First-principles data

DFT (r2SCAN) run on amorphous In-Ga-Zn oxide (In:Ga:Zn = 3:2:1), O atom (bonded to 2 In and 2 Ga; to 1 In and 2 Ga without the defect; 3.78 Å from the defect) at an O vacancy with one H 3.5 Å away (charge -1; as H on metal; the missing O was bonded to 1 Ga and 3 Zn; the metals nearest to the vacant site are Zn at 1.5 Å, Ga at 1.7 Å, Zn at 2.0 Å, In at 3.3 Å and Ga at 3.5 Å) (remark: such values missed their lab check; a learned potential made the glass; metals trap two of the electrons, and in HSE06 such forms are almost never as stable as charge +1) finished: quadrupole coupling C_Q of ¹⁷O = 3.38 MHz, field-gradient asymmetry η = 0.25
LAK on r2SCAN geometries run on amorphous In-Ga-Zn oxide (In:Ga:Zn = 2:1:1), O atom (bonded to 3 Ga; 2.57 Å from the defect) at an O vacancy (charge +2; the missing O was bonded to 1 In, 2 Ga and 1 Zn; nearest metals Ga at 2.1 Å, Ga at 2.3 Å, In at 2.7 Å, Ga at 3.0 Å and Zn at 3.0 Å) (remark: such values missed their lab check; a learned potential made the glass; includes a lasting rearrangement of the glass) finished: quadrupole coupling C_Q of ¹⁷O = 5.33 MHz